Computed values

BiSbSeTe2 [Pm, no. 6], sheet, 2 layers thick by LDA → calculated band gap 0.43 eV
MnSbSe2I [C2/m, no. 12] by HSE → calculated band gap 1.49 eV
WMo2Re2S10 [Cm, no. 8], sheet, 2 layers thick by PBE+D3(BJ) → calculated band gap 0.17 eV
fcc Ag (001), 8.3-Å-thick slab by LDA → calculated band gap 0.00 eV; vs observed: bulk Ag (Fm-3m): band gap = 0 eV (a metal, no gap)